First-principles data

| formula | space group | case | functional | remark | result |
|---|---|---|---|---|---|
| CaZn3O4 | Amm2 | N substituting for O (next to 2 Ca and 2 Zn), 12.5% N | r2SCAN meta-GGA | - | net magnetic moment of the simulation cell (spin only) 1 μ_B |
| potassium tetrachloridoferrate(III) | P21/c, No. 14 | O_i× defect, 24-atom cell | r2SCAN meta-GGA | - | net magnetic moment of the simulation cell (spin only) 20 μ_B; largest single-site spin moment (m_max) 3.903 μ_B |
| Al4BAs5 | Cm, No. 8 | Va_As× defect (site 3 of 5), 30-atom cell | GGA-PBEsol | doubtful: the moment doesn't fit the electron count, so bands are partly filled on this k-mesh | net magnetic moment of the simulation cell (spin only) 0.502 μ_B; largest single-site spin moment (m_max) 0.026 μ_B |
| Ag2CaGeO4 | I-42m, No. 121 | N_O defect, 1 in 16 | GGA-PBEsol | doubtful | net magnetic moment of the simulation cell (spin only) 0.330 μ_B; largest single-site spin moment (m_max) 0.072 μ_B |
| GaAlAs2 | P1 | neutral Ga vacancy (site 3 of 3), 36-atom cell | HSEsol | doubtful | net magnetic moment of the simulation cell (spin only) 0.000 μ_B; largest single-site spin moment (m_max) 0.000 μ_B |
| α-trisilicon tetranitride | P31c, No. 159 | Bi_Si defect (site 1 of 2), 1 in 12 | r2SCAN meta-GGA | - | net magnetic moment of the simulation cell (spin only) 1 μ_B; largest single-site spin moment (m_max) 0.253 μ_B |
| CuAlSiSe4 | I-4 | neutral Al vacancy, 35-atom cell | GGA-PBE | - | net magnetic moment of the simulation cell (spin only) 1 μ_B; largest single-site spin moment (m_max) 0.097 μ_B |
| ditantalum pentoxide | Cmmm, No. 65 | P_O defect (site 1 of 3), 10% P | r2SCAN meta-GGA | doubtful | net magnetic moment of the simulation cell (spin only) 0.158 μ_B; largest single-site spin moment (m_max) 0.040 μ_B |